{"formula": "Nb5Mo3", "sg": "P4/mmm", "case": "+2% biaxial strain in the (100) plane", "xc": "HISS", "calculated band gap [eV]": 0.00}